Simulation summary

A free-standing [010] nanowire (d = 0.99 nm) of palladium monosilicide in Pnma (18 atoms per repeat, as Pd9Si9, 300 K, current along the wire) was studied in PBEsol + non-self-consistent spin-orbit coupling on rescaled r2SCAN geometries (remark: not checked against measurements), where its ballistic conductance G with a rigid -0.2 eV shift of the Fermi level equals 5.92 G₀, its ballistic conductance G with a rigid -0.1 eV shift of the Fermi level equals 5.08 G₀, its ballistic conductance G with a rigid +0.1 eV shift of the Fermi level equals 3.53 G₀ and its ballistic conductance G with a rigid +0.2 eV shift of the Fermi level equals 5.49 G₀. Within PBEsol + non-self-consistent spin-orbit coupling on rescaled r2SCAN geometries, a free-standing 0.64 nm diameter [110] nanowire of Mo3Al in Pm-3n (15 atoms per repeat, as Al4Mo11, 300 K, current along the wire) (remark: not checked against measurements) is found to have a ballistic conductance G with a rigid -0.2 eV shift of the Fermi level of 1.80 G₀, a ballistic conductance G with a rigid -0.1 eV shift of the Fermi level of 1.27 G₀, a ballistic conductance G with a rigid +0.1 eV shift of the Fermi level of 2.47 G₀ and a ballistic conductance G with a rigid +0.2 eV shift of the Fermi level of 2.63 G₀. Within DFT (r2SCAN), a free-standing 2.03 nm diameter [110] nanowire of Al3Sc in Pm-3m (110 atoms per repeat, as Al82Sc28, 300 K, current along the wire) (remark: not checked against measurements; a slightly lower magnetic state may exist) is found to have a ballistic conductance G with a rigid -0.2 eV shift of the Fermi level of 15.4 G₀, a ballistic conductance G with a rigid -0.1 eV shift of the Fermi level of 15.0 G₀, a ballistic conductance G with a rigid +0.1 eV shift of the Fermi level of 12.5 G₀ and a ballistic conductance G with a rigid +0.2 eV shift of the Fermi level of 11.2 G₀. Within PBEsol on rescaled r2SCAN geometries, a free-standing [0001] nanowire (d = 0.97 nm) of Pd$_2$Al$_3$ in P-3m1 (24 atoms per repeat, as Al14Pd10, 300 K, current along the wire) (remark: not checked against measurements) is found to have a ballistic conductance G with a rigid -0.2 eV shift of the Fermi level of 6.40 G₀, a ballistic conductance G with a rigid -0.1 eV shift of the Fermi level of 6.11 G₀, a ballistic conductance G with a rigid +0.1 eV shift of the Fermi level of 5.91 G₀ and a ballistic conductance G with a rigid +0.2 eV shift of the Fermi level of 6.01 G₀.